Calculated properties

## Mn2Co3Si (P6_3/mmc)
r²SCAN results
maximum on-site magnetic moment: 3.73 μB
μ0M: 1.99 T
magnitude of the spin polarization at the Fermi level: 48 %
energy advantage of parallel spin alignment over the best alternative arrangement: 53 meV per magnetic atom

## Gd3FeO6 (Cmc2_1)
r²SCAN+rVV10 results
remark: the magnetic order is undecided
maximum on-site magnetic moment: 6.86 μB
μ0M: 0.76 T
energy advantage of parallel spin alignment over the best alternative arrangement: -16 meV per magnetic atom

## B2 TiCo (Pm-3m)
r²SCAN results
maximum on-site magnetic moment: 1.40 μB
μ0M: 0.39 T
magnitude of the spin polarization at the Fermi level: 66 %
energy advantage of parallel spin alignment over the best alternative arrangement: 84 meV per magnetic atom

## Zr3Ir (I-42m)
r²SCAN results
maximum on-site magnetic moment: 0.14 μB
μ0M: 0.03 T
magnitude of the spin polarization at the Fermi level: 8 %
energy advantage of parallel spin alignment over the best alternative arrangement: 5 meV per magnetic atom